Relaxed structures from a DFT study of Hf on Ge's site next to P on Ge's site in GeO2 (P3121)

They can include metastable forms, forms that only their symmetry keeps from distorting, and reference structures, such as a clean host or a free molecule. Many lattices were held, and may come from another functional. Learned potentials proposed many of the starting structures, and made any amorphous part.

A supercell with the defect (40 Ge, 1 Hf, 84 O and 1 P atoms, net moment 1 μB), relaxed in HSE06:
126
Lattice="-2.4936 4.3191 -11.3491 12.4682 -4.3191 0 -9.9746 -8.6383 0" pbc="T T T"
Ge 1.399 2.382 -11.269
O -1.836 2.903 -11.238
P -3.295 2.482 -11.073
O 0.702 -4.736 -10.869
O -1.76 -0.363 -10.89
O -4.196 -4.759 -10.817
O 8.244 -0.636 -10.794
O -6.692 -0.386 -10.809
O 3.218 -0.405 -10.819
O -9.148 -4.698 -10.744
O -3.741 -7.429 -10.07
O 1.257 -7.306 -9.956
O -6.24 -3.015 -10.008
O -1.279 -2.972 -9.993
O 3.726 -2.992 -9.977
O 1.292 1.358 -9.857
O -3.542 1.495 -9.887
Ge -5.216 -4.309 -9.478
Ge -0.265 -4.299 -9.488
Ge 4.748 -4.293 -9.463
Ge -10.195 -4.295 -9.415
Ge 7.217 -0.057 -9.45
Ge -2.625 0.039 -9.427
Ge 2.278 0.003 -9.411
O 3.728 -5.606 -8.965
O -6.216 -5.623 -8.945
O -1.283 -5.604 -8.949
O 1.226 -1.279 -8.896
O 6.204 -1.342 -8.913
O -3.729 -1.193 -8.93
O -11.218 -5.521 -8.738
O -1.712 -8.242 -8.149
O -9.175 -3.877 -8.06
O 0.75 -3.904 -8.13
O 5.724 -3.914 -8.065
O -4.227 -3.84 -8.122
O -1.609 0.425 -8.084
O 3.309 0.399 -8.058
Ge -6.076 -6.681 -7.568
Ge -1.106 -6.701 -7.605
Ge 3.896 -6.65 -7.58
Ge 1.358 -2.383 -7.555
Ge -3.614 -2.313 -7.58
Ge 6.334 -2.387 -7.517
Ge -1.049 1.962 -7.471
O 0.533 -7.008 -7.119
O -4.422 -6.899 -7.083
O -1.978 -2.58 -7.066
O -6.927 -2.534 -7.075
O 3 -2.616 -7.036
O 7.992 -2.601 -7.039
O 0.587 1.703 -6.975
O -1.947 -6.087 -6.207
O -6.9 -6.001 -6.19
O 3.013 -6.009 -6.217
O 0.511 -1.777 -6.158
O -4.457 -1.668 -6.202
O 5.475 -1.713 -6.164
O 10.51 -1.802 -6.098
Ge 1.373 -6.328 -5.75
Ge -3.591 -6.284 -5.676
Ge 6.374 -6.244 -5.672
Ge -1.137 -1.993 -5.651
Ge 3.827 -1.954 -5.65
Ge -8.529 -6.223 -5.635
Ge 8.846 -1.983 -5.646
O 0.624 -4.822 -5.327
O 3.273 -9.011 -5.157
O -1.747 -9.078 -5.146
O -4.192 -4.744 -5.147
O 5.753 -4.712 -5.133
O -1.746 -0.454 -5.128
O 3.183 -0.427 -5.139
O -6.263 -3.048 -4.357
O -3.784 -7.379 -4.335
O 1.229 -7.346 -4.341
O -1.284 -3.092 -4.301
O 8.671 -3.053 -4.29
O 3.694 -3.025 -4.283
O -8.696 -7.247 -4.243
Ge -0.305 -4.485 -3.897
Ge -2.768 -8.676 -3.789
Ge 2.258 -8.635 -3.789
Ge 9.692 -4.363 -3.777
Ge -5.238 -4.339 -3.803
Ge 4.73 -4.324 -3.775
Ge 2.217 0.015 -3.753
O -1.374 -5.75 -3.353
O 1.24 -9.947 -3.274
O -6.272 -5.659 -3.324
O 3.727 -5.655 -3.293
O 8.651 -5.66 -3.293
O 6.174 -1.338 -3.281
O 1.13 -1.199 -3.189
O 0.758 -4.148 -2.584
O -1.804 -8.284 -2.386
O -6.725 -8.24 -2.397
O 3.217 -8.224 -2.397
O -4.351 -3.93 -2.371
O 5.679 -3.911 -2.374
O 10.696 -3.925 -2.414
Ge 1.373 -11.031 -1.919
Ge -6.132 -6.68 -1.917
Ge -1.18 -6.73 -1.921
Ge 3.85 -6.686 -1.895
Ge -3.561 -2.416 -1.885
Ge 6.323 -2.375 -1.885
Hf 1.062 -2.437 -1.717
O 2.996 -11.295 -1.355
O 0.461 -6.95 -1.387
O -4.491 -6.896 -1.386
O 5.476 -6.92 -1.354
O 7.979 -2.6 -1.407
O 2.912 -2.607 -1.168
O -1.065 -2.516 -1.069
O -6.988 -6.005 -0.554
O -1.996 -6.024 -0.552
O 2.966 -6.01 -0.551
O 0.521 -10.398 -0.533
O -4.457 -10.335 -0.499
O 7.994 -6.004 -0.535
Ge -1.128 -10.61 -0.041
Ge 3.855 -10.591 -0.005
Ge 1.33 -6.261 -0.048
Ge -3.636 -6.25 -0.019
Ge 6.363 -6.248 -0.01
